1. alpha-cristobalite SiO2 (101) surface carrying 4.9 × 10¹⁴ single silanols/cm², band of the Si-O stretch of O bonded to Hf and Si (one mode per cell) at the reacting site before the step O-Hf(C5H5)(OH)2* + H2O → O-Hf(OH)3* + CpH (earlier: HfCp(NMe2)3 binds at O-H and loses NMe2 as HNMe2, then H2O replaces the grafted group's NMe2 with OH, releasing HNMe2 (twice)), computational cell 1.6 nm² in area: DFT (PBEsol) ⟨d⟩ of the stretching bonds 1.610 Å
2. HfN (Fm-3m), Ar trapped at a vacancy of N, Ar coordinated by 6 Hf and 12 N: r2SCAN meta-GGA (remark: not checked against measurements; the small cell strains the interstitial, raising its energy) binding energy Eb between the vacancy and the Ar interstitial (zero-point vibrations omitted, positive if binding is favourable) 3.77 eV, interstitial Ar–vacancy binding energy including zero-point energy (positive = attractive) 3.79 eV